Computed values

[N12-SX] (11-20) Cl6 Nb1 Rb1 surface (space group R-3), 14.1 Å slab: electron affinity = 4.9 eV
[HSE12s] orthorhombic ZnSnN2 (space group Pna21), (010) surface, 10.1 Å film: electron affinity = 4.6 eV
[HSE06] LuBiO4 (space group P2/c), (001) surface, 8.1 Å film: electron affinity = 6.0 eV
[WC] Al6TeSe5, sheet: electron affinity = 3.3 eV
[r²SCAN+rVV10] (100) Cu2 O3 Zn1 surface (space group Pmmn), 3.9 Å slab: electron affinity = 5.3 eV
[r²SCAN+D3(BJ)-ATM] MgIn2Po4 (space group I-42m), (101) surface, 17.1 Å film: electron affinity = 4.4 eV
[PBEsol] (11-20) potassium tantalate surface (space group R-3), 10.9 Å slab: electron affinity = 2.1 eV
[WC] I2 Mg2 Se1, isolated sheet: electron affinity = 3.4 eV
[r2SCAN] Cu1 K1 Te1, slab cut parallel to the (11-20) plane, approximately 11 Å thick, indexed in the ordered unit cell, with Cs on the outermost K sites: electron affinity = 1.7 eV
[HSE06] Si (space group P21/m), (010) surface, 5.8 Å film, hydrogen-capped: electron affinity = 2.7 eV
[vdW-DF3-opt1] (100) Mg1 Se3 Zn2 surface (space group I-4m2), 4.0 Å slab: electron affinity = 3.7 eV
[HSE06@PBE] (11-20) Cd1 Hg1 Te3 Zn1 surface (space group P3m1), 4.5 Å slab: electron affinity = 3.3 eV